Simulation summary

SiGe (F-43m) with 6.25% of the Si atoms replaced by Ga (1.5×10²¹ cm⁻³) (ordered alloy, periodic array of neutral dopants, at the undoped r2SCAN lattice, no spin-orbit coupling) was studied in HSE06 on r²SCAN geometries (remark: not checked against measurements), where its E_c(L) − E_CBM in the undoped host equals 0.426 eV and its doping-induced change in the conduction valley offset E_L − E_c equals 0.021 eV.
GaAs (F-43m) with Si on 1.56% of the As sites (3.4×10²⁰ cm⁻³) (periodic array of neutral dopants, at the undoped r2SCAN lattice, no spin-orbit coupling) was studied in r²SCAN (remark: not checked against measurements), where its E_c(L) − E_CBM in the undoped host equals 0.410 eV and its doping-induced change in the conduction valley offset E_L − E_c equals -0.017 eV.
SiGe (F-43m) with 6.25% of the Si atoms replaced by Sn (1.5×10²¹ cm⁻³) (ordered alloy, periodic array of neutral dopants, at the undoped r2SCAN lattice, no spin-orbit coupling) was studied in LAK on r²SCAN geometries (remark: not checked against measurements), where its E_c(L) − E_CBM in the undoped host equals 0.450 eV and its doping-induced change in the conduction valley offset E_L − E_c equals 0.039 eV.
Sb-substituted SiGe (F-43m, 3.12% Sb occupancy on the Ge site, 7.3×10²⁰ cm⁻³) (ordered alloy, periodic array of neutral dopants, at the undoped r2SCAN lattice, no spin-orbit coupling) was studied in HSE06 on r²SCAN geometries (remark: not checked against measurements), where its E_c(L) − E_CBM in the undoped host equals 0.427 eV and its doping-induced change in the conduction valley offset E_L − E_c equals 0.025 eV.